Q: What does r2SCAN give for Rb$_2$HfW$_3$O$_{12}$ (space group R$\bar{3}$m, #166)?
A: The distance between the nearest tungsten and oxygen atoms is 1.88 Å, the distance between the nearest hafnium and oxygen atoms is 2.06 Å and the distance between the nearest rubidium and oxygen atoms is 3.14 Å.

Task: estimate the r2SCAN result for Lu$_2$CoAl$_3$ (space group P6$_3$/mmc, #194).
Answer: distance between the nearest cobalt and aluminum atoms 2.62 Å and distance between the nearest lutetium and aluminum atoms 3.05 Å

Task: estimate the r2SCAN+rVV10 result for C$_2$H$_2$F$_3$KO$_4$S (space group P2$_1$/c, #14).
Answer: distance between the nearest hydrogen and carbon atoms 1.09 Å, distance between the nearest carbon and fluorine atoms 1.34 Å, distance between the nearest carbon and oxygen atoms 1.43 Å, distance between the nearest oxygen and sulfur atoms 1.45 Å and distance between the nearest potassium and oxygen atoms 2.64 Å

Q: What does r2SCAN+U give for RbNpF$_6$ (space group R$\bar{3}$, #148)?
A: The distance between the nearest neptunium and fluorine atoms is 2.07 Å and the distance between the nearest rubidium and fluorine atoms is 2.95 Å.

Q: What does r2SCAN+rVV10 give for CsCoS2 (space group C2/m)?
A: The distance between the nearest cobalt and sulfur atoms is 2.19 Å and the distance between the nearest cesium and sulfur atoms is 3.44 Å.

Task: estimate the r2SCAN result for Pd4BBi (space group C2/c).
Answer: distance between the nearest palladium and boron atoms 2.07 Å and distance between the nearest palladium and bismuth atoms 2.81 Å

Task: estimate the r2SCAN result for YAgGa$_3$ (space group I$\bar{4}$m2, #119).
Answer: closest Ga–Ga contact distance 2.40 Å, distance between the nearest silver and gallium atoms 2.59 Å and distance between the nearest yttrium and gallium atoms 3.18 Å

Task: estimate the r2SCAN result for BaIr$_2$Zn$_2$ (space group I4/mmm, #139).
Answer: closest Ir–Ir contact distance 2.43 Å, distance between the nearest iridium and zinc atoms 2.59 Å and distance between the nearest barium and iridium atoms 3.36 Å

Task: estimate the r2SCAN result for HfRhGe (space group P$\bar{6}$2m, #189).
Answer: distance between the nearest rhodium and germanium atoms 2.52 Å and distance between the nearest hafnium and germanium atoms 2.77 Å

Q: What does r2SCAN+rVV10 give for BaRhIrSb$_2$ (space group I$\bar{4}$m2, #119)?
A: The distance between the nearest iridium and antimony atoms is 2.60 Å, the distance between the nearest rhodium and antimony atoms is 2.60 Å and the distance between the nearest barium and antimony atoms is 3.55 Å.

Q: What does r2SCAN give for V$_6$Mo$_3$Mn (space group P2$_1$/m, #11)?
A: The closest V–V contact distance is 2.56 Å, the distance between the nearest vanadium and manganese atoms is 2.57 Å and the distance between the nearest vanadium and molybdenum atoms is 2.57 Å.

Q: What does r2SCAN give for Ti$_5$Sn$_3$B (space group P6$_3$/mcm, #193)?
A: The distance between the nearest titanium and boron atoms is 2.27 Å, the closest Ti–Ti contact distance is 2.71 Å and the distance between the nearest titanium and tin atoms is 2.80 Å.

Task: estimate the r2SCAN+U result for Li5Cr2V5O12 (space group P1).
Answer: distance between the nearest vanadium and oxygen atoms 1.98 Å, distance between the nearest chromium and oxygen atoms 1.99 Å and distance between the nearest lithium and oxygen atoms 2.01 Å

Task: estimate the r2SCAN result for Zr2Ti3Al (space group P-62c).
Answer: closest Ti–Ti contact distance 2.74 Å, distance between the nearest titanium and aluminum atoms 2.85 Å and distance between the nearest zirconium and titanium atoms 3.01 Å

Q: What does r2SCAN give for Sc2AgAl8 (space group P4/mmm)?
A: The distance between the nearest silver and aluminum atoms is 2.59 Å, the closest Al–Al contact distance is 2.84 Å and the distance between the nearest scandium and aluminum atoms is 2.88 Å.

Task: estimate the r2SCAN result for SmFeSb$_3$ (space group Pbcm, #57).
Answer: closest Fe–Fe contact distance 2.54 Å, distance between the nearest iron and antimony atoms 2.61 Å, closest Sb–Sb contact distance 3.00 Å and distance between the nearest samarium and antimony atoms 3.20 Å

Task: estimate the r2SCAN+rVV10 result for C$_5$H$_{16}$Cl$_2$O$_9$P$_2$Zn (space group P$\bar{1}$, #2).
Answer: distance between the nearest hydrogen and oxygen atoms 0.97 Å, distance between the nearest hydrogen and carbon atoms 1.09 Å, distance between the nearest carbon and oxygen atoms 1.45 Å, distance between the nearest phosphorus and oxygen atoms 1.49 Å, distance between the nearest carbon and chlorine atoms 1.79 Å and distance between the nearest zinc and oxygen atoms 2.05 Å

Q: What does r2SCAN give for RbYbHfF$_7$ (space group Cmcm, #63)?
A: The distance between the nearest hafnium and fluorine atoms is 2.02 Å, the distance between the nearest ytterbium and fluorine atoms is 2.27 Å and the distance between the nearest rubidium and fluorine atoms is 2.95 Å.

Q: What does r2SCAN+rVV10 give for Rb3U2TiS6 (space group C2/m)?
A: The distance between the nearest titanium and sulfur atoms is 2.63 Å, the distance between the nearest uranium and sulfur atoms is 2.77 Å and the distance between the nearest rubidium and sulfur atoms is 3.25 Å.

Q: What does r2SCAN give for EuMgF$_4$ (space group Cmcm, #63)?
A: The distance between the nearest magnesium and fluorine atoms is 1.91 Å and the distance between the nearest europium and fluorine atoms is 2.49 Å.

Task: estimate the r2SCAN result for La3Al2 (space group P4/mbm).
Answer: closest Al–Al contact distance 2.63 Å and distance between the nearest lanthanum and aluminum atoms 3.27 Å

Task: estimate the r2SCAN result for Sr3Tl2Pb (space group Cmmm).
Answer: distance between the nearest strontium and thallium atoms 3.46 Å and distance between the nearest strontium and lead atoms 3.51 Å

Task: estimate the r2SCAN+rVV10 result for SeS2 (space group C2).
Answer: closest S–S contact distance 2.05 Å and distance between the nearest selenium and sulfur atoms 2.21 Å

Q: What does r2SCAN give for RuRhIn$_2$ (space group Fm$\bar{3}$m, #225)?
A: The distance between the nearest rhodium and indium atoms is 2.77 Å and the distance between the nearest ruthenium and indium atoms is 2.77 Å.

Q: What does r2SCAN+rVV10 give for YbMg2Bi2 (space group P-3m1)?
A: The distance between the nearest magnesium and bismuth atoms is 2.90 Å and the distance between the nearest ytterbium and bismuth atoms is 3.27 Å.

Q: What does r2SCAN give for Mn2NiAuN (space group P4/mmm)?
A: The distance between the nearest nickel and nitrogen atoms is 1.91 Å, the distance between the nearest manganese and nitrogen atoms is 2.01 Å and the distance between the nearest manganese and gold atoms is 2.77 Å.

Task: estimate the r2SCAN+rVV10 result for LaSn$_2$S$_4$ (space group Cmcm, #63).
Answer: distance between the nearest tin and sulfur atoms 2.70 Å and distance between the nearest lanthanum and sulfur atoms 2.85 Å

Task: estimate the r2SCAN result for SrCaCdO$_2$Cl$_2$ (space group Cm, #8).
Answer: distance between the nearest cadmium and oxygen atoms 2.03 Å, distance between the nearest calcium and oxygen atoms 2.27 Å, distance between the nearest strontium and oxygen atoms 2.40 Å, distance between the nearest cadmium and chlorine atoms 2.93 Å and distance between the nearest calcium and chlorine atoms 2.96 Å

Task: estimate the r2SCAN result for dhcp gadolinium.
Answer: closest Gd–Gd contact distance 3.64 Å

Task: estimate the r2SCAN result for Sc$_5$Sn$_2$Bi (space group I4/mcm, #140).
Answer: distance between the nearest scandium and tin atoms 2.92 Å and distance between the nearest scandium and bismuth atoms 3.17 Å

Q: What does r2SCAN give for Sr$_2$Ir$_3$AuGe$_4$ (space group P$\bar{4}$m2, #115)?
A: The distance between the nearest iridium and germanium atoms is 2.47 Å, the distance between the nearest gold and germanium atoms is 2.58 Å and the distance between the nearest strontium and germanium atoms is 3.31 Å.

Task: estimate the r2SCAN result for KYb(NH$_2$)$_4$ (space group C2/c, #15).
Answer: distance between the nearest nitrogen and hydrogen atoms 1.02 Å, distance between the nearest ytterbium and nitrogen atoms 2.31 Å and distance between the nearest potassium and nitrogen atoms 2.85 Å